CaCoN (P4₂/mmc, No. 131) was studied in DFT (r2SCAN), where its cell volume per atom equals 14.9 Å³ per atom.